Simulation summary

- α-cristobalite SiO2(101) with a surface Si–CH3 density of 4.9 nm⁻², F atom (bonded to C of the surface) of reacted F2 (split into CH3F (with CH3 from the slab, with no bond to the surface) and F (on Si)), adsorbed at a surface density of 0.61 × 10¹⁴ per cm²: HSE06 ΔSCF on r²SCAN+rVV10 geometries (remark: its lab check passed, but had no case like this; other products may be lower) EB(F 1s) (adsorbate-free surface E_vac = 0, calibrated to one experimental line) 691.41 eV
- pristine surface of amorphous InGaZnO4, F atom (bonded to Si, and to In of the surface) of intact adsorbed SiF4, adsorbed at a surface density of 0.86 × 10¹⁴ per cm²: PBEsol ΔSCF on r²SCAN+rVV10 geometries (remark: its lab check passed, but had no case like this; one small patch, and a learned potential made the glass) EB(F 1s) (adsorbate-free surface E_vac = 0, calibrated to one experimental line) 691.28 eV
- amorphous Al2O3 with 7.2 F atoms/nm², surface F atom (bonded to Al, and to Hf of the adsorbate; 0.2 Å below the adsorbate-free surface's top heavy atom) beside intact adsorbed HfCl4, adsorbed at a surface density of 0.90 × 10¹⁴ per cm²: r²SCAN ΔSCF on r²SCAN+rVV10 geometries (remark: its lab check passed, but had no case like this; one small patch, and a learned potential made the glass; the surface is metastable, as it has a lower form; at best metastable, as a reacted form is lower) EB(F 1s) (adsorbate-free surface E_vac = 0, calibrated to one experimental line) 692.62 eV
- Si(100)-(2×1):F with F–Si–Si–F dimers, surface F atom (bonded to In of the adsorbate; 1.1 Å below the adsorbate-free surface's top heavy atom) beside reacted InMe3 (split into C2H6FIn (with F from the slab, with no bond to the surface) and CH3 (on Si)), adsorbed at a surface density of 0.85 × 10¹⁴ per cm²: HSE06 ΔSCF on r²SCAN+rVV10 geometries (remark: its lab check passed, but had no case like this; other products may be lower) EB(F 1s) (adsorbate-free surface E_vac = 0, calibrated to one experimental line) 689.30 eV
- bare monoclinic HfO2(001), F atom (in F5W; bonded to W, and to Hf of the surface; F-W 1.93 Å, F-surface Hf 2.39 Å) of reacted WF6 (split into F5OW (with O from the slab, on Hf) and F (on Hf)), coverage 0.95 per nm²: r²SCAN ΔSCF on r²SCAN+rVV10 geometries (remark: its lab check passed, but had no case like this; the surface is metastable, as it has a lower form; other products may be lower) EB(F 1s) (adsorbate-free surface E_vac = 0, calibrated to one experimental line) 692.42 eV
- bare Ru(0001), F atom (bonded to W; F-W 1.86 Å) of intact adsorbed WF6, coverage 0.99 per nm²: r²SCAN ΔSCF on r²SCAN+rVV10 geometries (remark: its lab check passed, but had no case like this) F 1s XPS peak position on a Fermi-referenced binding-energy scale calibrated with one measured line 683.85 eV